Simulation summary

| Crystal | System | Functional | Remark | Result |
|---|---|---|---|---|
| β-Si3N4(0001) with 6.0 NH2 and 6.0 NH per nm², after adding 2.7 HCl per nm² | one impact of a neutral 25 eV Ar atom, incident along the normal, on a line that passes 1.67 Å from Cl 1.9 Å above the top and 1.51 Å from H 0.5 Å above the top, slab at 0 K, depths below the host's highest atom, negative above it | r2SCAN molecular dynamics | one trajectory, not a mean | projectile kinetic energy E$_{k}$ at time 1.2 fs 25.01 eV; projectile kinetic energy E$_{k}$ at time 7.1 fs 24.92 eV; projectile kinetic energy E$_{k}$ at time 13 fs 24.32 eV; projectile kinetic energy E$_{k}$ at time 19 fs 22.24 eV; projectile kinetic energy E$_{k}$ at time 25.2 fs 19.48 eV; projectile kinetic energy E$_{k}$ at time 31.8 fs 19.29 eV |
| amorphous indium gallium zinc oxide with an atomic ratio of In:Ga:Zn = 4:1:1 | O atom (bonded to 1 In and 2 Ga; to 2 In and 2 Ga without the defect; 3.42 Å from the defect) at interstitial H (charge -1; as a hydroxyl; nearest metals Zn at 2.4 Å, In at 2.6 Å, In at 2.7 Å, In at 3.0 Å and In at 3.3 Å) | r2SCAN meta-GGA | not checked against measurements; a learned potential made the glass; metals trap two of the electrons, and in HSE06 such forms are almost never as stable as charge +1; includes a lasting rearrangement of the glass; without the cell's charged background, about 0.2 eV higher per unit of positive charge; with the core hole its sign may differ | initial-state chemical shift of the O 1s binding energy from its mean in the defect-free film 0.26 eV; initial-state O 1s core-level binding energy shift relative to the same atom in the defect-free structure -0.17 eV |
| cubic yttrium sesquioxide | calcium atom occupying an yttrium lattice site adjacent to a hafnium atom occupying an yttrium lattice site, charge +1, spin 1/2, on the Y site with 6 O at a mean 2.28 Å and the Y site with 6 O at a mean 2.28 Å, about C1 symmetry, nucleus: Hf with 6 O at 2.06 to 2.21 Å, part of the defect, 5.6 Å from the atom with the most spin | HSE06 hybrid DFT | - | Voronoi spin population of the atom 0.000 electrons |
| Cl-substituted a-HfO$_{2}$ that started with 6.7 OH per nm², with 0.8 Cl per nm² replacing OH | recoil ejection of HfCl from the surface, HfCl recoiling as a unit along the outward normal, bound to the surface by 6 Hf–O bonds, its Hf initially 2.19 Å below the uppermost atom, 1.19 nm² supercell at 0 K | r2SCAN+rVV10 on r2SCAN geometries | not checked against measurements; a learned potential made the glass | frozen-fragment dissociation energy for loss of neutral HfCl 21.17 eV |
| non-crystalline Ga-Zn oxide of metal composition Ga:Zn = 1:5 | O atom (neighbours Zn at 1.83 Å (which has 4 O), Zn at 1.86 Å (4 O), Zn at 1.91 Å (4 O); 2.74 Å from the defect) at an O vacancy (charge +2; the missing O was bonded to 1 Ga and 2 Zn; nearest metals Ga at 2.4 Å, Zn at 2.7 Å, Zn at 2.7 Å, Zn at 2.7 Å and Zn at 2.8 Å) | r2SCAN ΔSCF | not checked against measurements; a learned potential made the glass; without the cell's charged background, about 0.2 eV higher per unit of positive charge | O 1s core-level binding energy shift relative to the O average in the defect-free film -0.65 eV |
| CCCHCHCHCC* → CCHCHCHCC* + C* on Rh(100) | - | rev-vdW-DF2 | the barrier may be far too high, as the path may not begin at the reactant's lowest pose | d$_{TS}$(C–C) of the breaking bond 1.91 angstrom; absolute value of the transition-state imaginary frequency, frozen slab 339 1/cm; net Bader charge on the adsorbate in the activated complex -1.02 e; change in forward activation energy on including zero-point energy -0.05 eV |
| non-crystalline In-Zn oxide of metal composition In:Zn = 1:5 | O atom (bonded to 4 Zn; 2.69 Å from the defect) at two interstitial H from a split H2 (charge 0; as one H on metal and a hydroxyl; the metals nearest to either H are Zn at 1.7 Å, Zn at 1.7 Å, Zn at 2.3 Å, Zn at 2.4 Å and Zn at 2.6 Å) | r2SCAN meta-GGA | such values missed their lab check; a learned potential made the glass | ¹⁷O C_Q 2.62 MHz; asymmetry η$_{Q}$ of the quadrupole coupling tensor 0.81 |
| dissociation of adsorbed CH$_{3}$OH into adsorbed CH$_{3}$O and H on C$_{6}$H$_{6}$-precovered Mo(110) (1.7 C$_{6}$H$_{6}$ per nm²) | 1.75 nm² surface supercell | r2SCAN+rVV10//rev-vdW-DF2 | not checked against measurements | reaction energy at infinite separation of the adsorbed species -1.67 eV |